GaCuIrMn in F-43m; r²SCAN; nearest neighbours (Ir–Cu): 2.59 Å; nearest neighbours (Mn–Ga): 2.59 Å
CuLuPbSe2S in Cmcm; r²SCAN; nearest neighbours (Cu–S): 2.37 Å; nearest neighbours (Cu–Se): 2.45 Å; nearest neighbours (Lu–S): 2.69 Å; nearest neighbours (Pb–S): 3.05 Å
Zn3Al5 in P4/mmm; r²SCAN; nearest neighbours (Zn–Zn): 2.71 Å; nearest neighbours (Zn–Al): 2.77 Å; nearest neighbours (Al–Al): 2.81 Å
Co2Fe6Mn in C2/m; r²SCAN; nearest neighbours (Fe–Co): 2.41 Å; nearest neighbours (Fe–Fe): 2.42 Å; nearest neighbours (Mn–Co): 2.50 Å